DFT results

At the RPBE//rev-vdW-DF2 level, the dissociation of adsorbed CH3CH2CH3 into adsorbed CH3CH2CH2 and H on Ru(10-15) (remark: the reactant is unbound in this method, so this means little) shows an activation barrier from the adsorbed reactant of 0.72 eV.
At the RPBE//rev-vdW-DF2 level, BH3* → BH2* + H* on Mo(110) precovered with 10.7 F/nm² (cell cross-section 1.12 nm^2) (remark: the layer rearranges into a higher form than its reference, and a lower one may exist; the layer has a lower arrangement that the search missed) shows an activation barrier from the adsorbed reactant of 0.17 eV and a reverse activation barrier from the separately adsorbed products of 0.49 eV.